Simulation summary

Calculations on a neutral C vacancy (site 2 of 3) in Ti6C5F [C2/m] (36-atom cell, from the pure elements) with r2SCAN+rVV10 yield a formation enthalpy of 2.37 eV. Calculations on a neutral Ga-on-Al antisite defect (site 2 of 6) in ScGaAl6N8 [Pm] (32-atom host supercell, chemical potentials taken from the elemental phases) with r2SCAN yield a formation enthalpy of 1.93 eV. Calculations on a neutral Pd-on-Fe antisite (next to 3 Fe, 8 Ni and 1 Pd) in Fe4PdNi7 [P-1] (24-atom cell, from the pure elements) with r2SCAN+rVV10 (remark: doubtful: it includes the strain energy of another functional's geometry) yield a formation enthalpy of 0.05 eV. Calculations on a neutral O vacancy defect (site 3 of 3) in BaPtAs2O8 [C2/m] (36-atom host supercell, chemical potentials taken from the elemental phases) with SevenNet-l3i5+D3(BJ) (machine-learned potential) yield a formation enthalpy of 2.31 eV. Calculations on a neutral C vacancy defect (next to 6 Nb) in Nb5WC2N4 [P3m1] (48-atom host supercell, chemical potentials taken from the elemental phases) with r2SCAN+D3(BJ)-ATM yield a formation enthalpy of 2.16 eV. Calculations on a neutral H interstitial in La2Ru5Si4 [Fmmm] (33-atom cell, from the pure elements) with r2SCAN yield a formation enthalpy of -0.49 eV. Calculations on a neutral La vacancy defect (14-fold site) in La5Co2Ge [Fmmm] (32-atom host supercell, chemical potentials taken from the elemental phases) with HSE06 (remark: doubtful: it includes the strain energy of another functional's geometry) yield a formation enthalpy of 0.31 eV. With HSE06, we obtain for a neutral native Cd interstitial in Li2Cd2PSb [R3m] (24-atom host supercell, chemical potentials taken from the elemental phases) (remark: doubtful: it includes the strain energy of another functional's geometry) a formation enthalpy of 2.28 eV.